First-principles data

crystal & symmetry & experiment & method & formation enthalpy [eV atom⁻¹] \\
\hline
Fe2PBr & R-3m & - & PET-OMat-S (machine-learned potential) & -0.1 \\
zinc-blende GaAs & No. 216 & formation enthalpy -71 kJ/mol & LAK & -0.5 \\